DFT results

At the r²SCAN+D3(BJ)-ATM+SOC level, TiMoSi (Pnma) shows a density of states within about 0.4 eV of the Fermi level of 0.472 states/eV per atom.
At the GAM level, a neutral Mo antisite on the Nb site (8-fold site) in Nb2MoRu4Ag (No. 123) (32-atom supercell) shows a density of states within about 0.4 eV of the Fermi level of 0.762 states/eV per atom.